crystal; symmetry; theory; remark; energy of mixing from Ag6InSb and Pd6InSb in the I4/mmm structure [meV/atom]
AgPd5InSb; I4mm; DFT-HSE06; doubtful: the cell and its end members may not have kept one structure; -66.00
orthorhombic Ag4InPd2Sb; Immm, No. 71; optB88-vdW; doubtful: it includes the strain energy of another functional's geometry; -47.95